We ran HSE06 with spin–orbit coupling on n-type carriers in ordered Mg0.2Zn0.8Te (space group P3m1, trigonal) and found that its Seebeck coefficient at 600 K (doping 1e+18 per cm³) is -354 μV/K, its Seebeck coefficient at 600 K (doping 1e+19 per cm³) is -182 μV/K and its Seebeck coefficient at 600 K (doping 1e+20 per cm³) is -99 μV/K.

We ran r2SCAN with spin–orbit coupling on CoMnTi (space group Imma, orthorhombic) and found that its magnetic anisotropy constant is 0.28 MJ/m³, its magnetic anisotropy energy is 0.035 meV per magnetic atom, its magnetic anisotropy field is 0.80 T, its magnetic hardness parameter is 0.68 and its bound on the energy product is 152 kJ/m³.

We ran r2SCAN on Al3Pt2Rh (space group P4/mmm, tetragonal) and found that its field gradient Vzz (Pt) is 4.96 ×10²¹ V/m² and its field gradient's asymmetry (Pt) is 0.00.

We ran r2SCAN with spin–orbit coupling on Fe3Co (space group P2/m) and found that its orbital moments (spins along [0.93 0 1], Co) is 0.076 μB.